| Formula | Symmetry | Method | Result | measured |
|---|---|---|---|---|
| ILaO₄Sb₂ | P4/mmm, No. 123 | r2SCAN+rVV10 | mass per unit volume 6.56 g/cm^3; cohesive energy Ec 4.88 eV per atom | - |
| C₃La₂N₆ | R3̄c, No. 167 | DFT (r2SCAN) | mass per unit volume 3.10 g/cm^3; ΔE vs. competing phases 47 meV atom⁻¹; cohesive energy Ec 6.28 eV per atom | - |
| HO₂ScSr | P4/mmm, No. 123 | DFT (r2SCAN) | mass per unit volume 4.23 g/cm^3 | - |
| MS2-lithium monoboride | P6₃/mmc, No. 194 | r2SCAN+rVV10 | mass per unit volume 1.33 g/cm^3; ΔE vs. competing phases 45 meV atom⁻¹; cohesive energy Ec 4.15 eV per atom; density of states at the Fermi level 0.14 per eV per atom | - |
| Al₂Ru | Fddd, No. 70 | DFT (r2SCAN) | mass per unit volume 6.24 g/cm^3; cohesive energy Ec 5.26 eV per atom | density = 6.206 g/cm³ (X-ray) |
| CaFeO₂ | P4̄m2, No. 115 | r2SCAN+rVV10 | mass per unit volume 4.37 g/cm^3; ΔE vs. competing phases 73 meV atom⁻¹; cohesive energy Ec 5.53 eV per atom | - |
| CuNaO | I4/mmm, No. 139 | DFT (r2SCAN) | mass per unit volume 3.81 g/cm^3; ΔE vs. competing phases -50 meV atom⁻¹; cohesive energy Ec 3.71 eV per atom | - |
| Al₂Cu₃Re | P4/nmm, No. 129 | r2SCAN+rVV10 | mass per unit volume 9.43 g/cm^3; ΔE vs. competing phases 9 meV atom⁻¹; cohesive energy Ec 4.89 eV per atom; density of states at the Fermi level 0.25 per eV per atom | - |
| ScTi2NbB4 | Pmm2 | DFT (r2SCAN) | mass per unit volume 5.01 g/cm^3; ΔE vs. competing phases 85 meV atom⁻¹; cohesive energy Ec 6.35 eV per atom; density of states at the Fermi level 0.35 per eV per atom | - |
| O₅SnZr₂ | P2₁/c, No. 14 | DFT (r2SCAN) | mass per unit volume 5.78 g/cm^3; cohesive energy Ec 6.74 eV per atom | - |
| D023-Ga₃Zr | I4/mmm, No. 139 | DFT (r2SCAN) | mass per unit volume 7.32 g/cm^3; ΔE vs. competing phases -40 meV atom⁻¹; cohesive energy Ec 4.07 eV per atom; density of states at the Fermi level 0.21 per eV per atom | - |
| CaO₃SrZn | Cmcm, No. 63 | DFT (r2SCAN) | mass per unit volume 4.36 g/cm^3; cohesive energy Ec 4.81 eV per atom | - |
| K2BeSe2 | Ibam | r2SCAN+rVV10 | mass per unit volume 3.11 g/cm^3; cohesive energy Ec 3.47 eV per atom | - |
| CrGaO₃ | R3c, No. 161 | r2SCAN+U+rVV10 | mass per unit volume 5.83 g/cm^3; ΔE vs. competing phases 12 meV atom⁻¹ | - |
| Ba₄N₂NaTl | R3̄m, No. 166 | r2SCAN+rVV10 | mass per unit volume 5.00 g/cm^3; cohesive energy Ec 3.25 eV per atom | - |
| CdGeLi₂ | F4̄3m, No. 216 | DFT (r2SCAN) | mass per unit volume 4.96 g/cm^3; ΔE vs. competing phases 8 meV atom⁻¹; cohesive energy Ec 2.35 eV per atom | - |
| thallium bismuth sulfide | R3m, No. 160 | DFT (r2SCAN) | mass per unit volume 7.18 g/cm^3; ΔE vs. competing phases 12 meV atom⁻¹; cohesive energy Ec 3.05 eV per atom | - |
| sphalerite zinc selenide | - | r2SCAN+rVV10 | mass per unit volume 5.33 g/cm^3; ΔE vs. competing phases -494 meV atom⁻¹ | density = 5.26 g/cm³ (300 K) |
| Al₂BiTe₂ | R3̄m, No. 166 | r2SCAN+D4 | mass per unit volume 5.13 g/cm^3 | - |
| HfNZnZr | Cmcm, No. 63 | DFT (r2SCAN) | mass per unit volume 9.47 g/cm^3; ΔE vs. competing phases 69 meV atom⁻¹; cohesive energy Ec 5.68 eV per atom; density of states at the Fermi level 0.41 per eV per atom | - |
| Li₂Sb | P6̄2m, No. 189 | DFT (r2SCAN) | mass per unit volume 3.83 g/cm^3; ΔE vs. competing phases -6 meV atom⁻¹; cohesive energy Ec 2.57 eV per atom; density of states at the Fermi level 0.24 per eV per atom | Li2Sb (Mg2Ga type, P-62c): density = 3.79 g/cm³ (directly measured density) |
| rubidium aluminate | Fd3̄m, No. 227 | DFT (r2SCAN) | mass per unit volume 3.71 g/cm^3 | - |
| K8HfTi3O12 | Amm2 | DFT (r2SCAN) | mass per unit volume 3.51 g/cm^3; cohesive energy Ec 5.22 eV per atom | - |
| niobium diboride | I4₁/amd, No. 141 | DFT (r2SCAN) | mass per unit volume 6.88 g/cm^3; cohesive energy Ec 7.01 eV per atom; density of states at the Fermi level 0.335 per eV per atom | NbB2 (P6/mmm): cohesive energy = 480.3 kcal/mol (derived from the formation enthalpy); NbB2 (hexagonal, P6/mmm): density = 6.8 g/cm³ (298 K) |